DFT results

N$_2$H$_4$* + Br* → NH$_2$NH* + HBr* on W(110) by RPBE//rev-vdW-DF2 (remark: a lower path, on which other bonds change too, may exist) -> activation barrier with respect to the separately adsorbed reactants 2.14 eV
the reaction Ti(CH3CH(CH2)CH3)I3* + H* → TiI3* + CH3CH(CH3)CH3* on Al-terminated γ-TiAl(110) by r2SCAN+rVV10//rev-vdW-DF2 (remark: the same calculation in rev-vdW-DF2 missed its lab check; the energy of spin polarization is rev-vdW-DF2's; a lower path, on which other bonds change too, may exist; the slab's lower magnetic state isn't used) -> activation barrier with respect to the separately adsorbed reactants 1.64 eV
bimolecular surface reaction of Zn(C₂H₅) and RuCl₄ adsorbates to Zn(C₂H₅)Cl and RuCl₃ adsorbates on the (0001) face of ruthenium by rev-vdW-DF2 (remark: this method missed its lab check; DFT didn't follow the whole path; a reactant or product has no intact minimum) -> activation barrier with respect to the separately adsorbed reactants 2.91 eV
Langmuir–Hinshelwood step Al(N(CH$_3$)$_2$)3* + TaBr$_5$* → Al(N(CH$_3$)$_2$)3Br* + TaBr$_4$* on the Al-terminated Al$_3$Ta(110) slab by r2SCAN+rVV10//rev-vdW-DF2 (remark: the same calculation in rev-vdW-DF2 missed its lab check) -> activation barrier with respect to the separately adsorbed reactants 1.23 eV
reaction SiCH3* + H* → CH4* + Si* on Ru/Si-terminated CsCl-type RuSi(110) by rev-vdW-DF2 (remark: this method missed its lab check) -> activation barrier with respect to the separately adsorbed reactants 2.47 eV
the reaction CH3CHCH* + O* → CH3CHC* + OH* on Co(0001) by r2SCAN+rVV10//rev-vdW-DF2 (remark: the same calculation in rev-vdW-DF2 missed its lab check) -> activation barrier with respect to the separately adsorbed reactants 0.98 eV
MoF$_5$* + Si* → MoF$_4$* + SiF* on Mo(110) by optB88-vdW//rev-vdW-DF2 (remark: the same calculation in rev-vdW-DF2 missed its lab check) -> activation barrier with respect to the separately adsorbed reactants 0.73 eV
CH$_3$CH* + O* → CH$_3$C* + OH* on Rh(111) by RPBE//rev-vdW-DF2 (remark: only an estimate, as no saddle converged) -> activation barrier with respect to the separately adsorbed reactants 0.87 eV
the reaction Al(CH3CH(CH2)CH3)3* + TiCpCl3* → Al(CH3CH(CH2)CH3)3Cl* + TiCpCl2* on Al-terminated Al3Ti(110) by optB88-vdW//rev-vdW-DF2 (remark: the same calculation in rev-vdW-DF2 missed its lab check; only an estimate, as no saddle converged) -> activation barrier with respect to the separately adsorbed reactants 0.35 eV
c-[C(CHC)CCHCHCH]* + O* → c-[C(CHC)CCCHCH]* + OH* on Ir(111) by rev-vdW-DF2 (remark: this method missed its lab check) -> activation barrier with respect to the separately adsorbed reactants 1.55 eV
reaction H2* + F* → HF* + H* on Si/Ti-terminated C54-TiSi2(131) (axes a < b < c) by RPBE//rev-vdW-DF2 -> activation barrier with respect to the separately adsorbed reactants 1.55 eV
elementary step AlH$_3$* + ScCl$_3$* → AlH$_3$Cl* + ScCl$_2$* on Al/Sc-terminated Al$_3$Sc(111) by r2SCAN+rVV10//rev-vdW-DF2 (remark: the same calculation in rev-vdW-DF2 missed its lab check; the saddle is only one stage's, and another may be higher; DFT didn't follow the whole path; the top lies below the separated reactants or products) -> activation barrier with respect to the separately adsorbed reactants 0.61 eV
reaction Rh(acac)2* + H* → Rh(acac)* + Hacac* on Si-terminated MnP-type RhSi(011) (axes b < a < c), Hacac: acetylacetone (enol), acac: acetylacetonate by optB88-vdW//rev-vdW-DF2 (remark: the same calculation in rev-vdW-DF2 missed its lab check) -> activation barrier with respect to the separately adsorbed reactants 1.38 eV
CCCHCHCHCHCHO* + O* → CCCHCHCHCHCO* + OH* on Cu(111) by RPBE//rev-vdW-DF2 -> activation barrier with respect to the separately adsorbed reactants 1.23 eV
Al(CH$_3$CH(CH$_2$)CH$_3$)_ads + H_ads → Al_ads + CH$_3$CH(CH$_3$)CH$_3$_ads on an IrAl(110) slab with a mixed Al/Ir top layer by optB88-vdW//rev-vdW-DF2 (remark: the same calculation in rev-vdW-DF2 missed its lab check) -> activation barrier with respect to the separately adsorbed reactants 1.88 eV
reaction SiCH3* + H* → CH4* + Si* on Si-terminated hexagonal MoSi2(10-11) by rev-vdW-DF2 (remark: this method missed its lab check) -> activation barrier with respect to the separately adsorbed reactants 2.11 eV